DFT results

crystal  symmetry  case  method  remark  result
Au₂HgSiSe₄  I4̄2m  -  r²SCAN  -  formation enthalpy -0.16 eV atom⁻¹
Cd₃MnTe₄  R3m  FM ordering  SCAN  -  highest spin magnetic moment among all atomic sites 4.450 μ_B
TaRuCu₄  F4̄3m  -  r²SCAN  -  volumetric mass density 11.84 g/cm³; average nearest-neighbour interatomic distance 2.502 Å; a 6.701 Å; mean bond length between the Ru site and its 16 nearest neighbours 2.809 Å
C22H18O2  P-1  at 2 GPa  HSE06+D3(BJ)  -  calculated E_gap 2.99 eV
TiPdSi  P6̄2m  -  GGA-PBEsol  -  atomic volume 14.5 Å³/atom
MgCd₆ZnS₈  P4̄2m  under an applied pressure of 4 GPa  LC-ωPBE  -  calculated direct gap E_g,dir 7.683 eV
Si4Ge3Sn  Amm2  at 2 GPa  r²SCAN  doubtful: the gap is so narrow that the bands may be crossed or inverted  calculated direct gap E_g,dir 0.351 eV
RuPtAl2  P4/mmm  P4/mmm order with 67% unlike pairs  GGA-PBEsol  -  density of states within about 0.4 eV of the Fermi energy 0.200 states/eV per atom
NbVS₄  C2/m  -  rVV10  -  a 24.57 Å; cell length b 3.313 Å; c 5.721 Å; volumetric mass density 3.989 g/cm³; average nearest-neighbour interatomic distance 2.427 Å; lattice angle β of the conventional cell 103.4 deg
In₄Ga₃AlAs₈  P4̄m2  -  r²SCAN  doubtful  spectral reflectance at 589 nm 35.59 %; optical constant n at 589 nm 3.855; extinction coefficient k at 589 nm 0.607; optical constant n at 193 nm 1.463
Al₆N₅As  R3  (0001) biaxial strain, ε = -1%  TASK  -  hole eff. mass (directional harmonic avg.) 0.831 m_e
Mg₂CdZnS₄  Cm  -  GGA-PBEsol  -  electron effective mass m* 0.19 m_e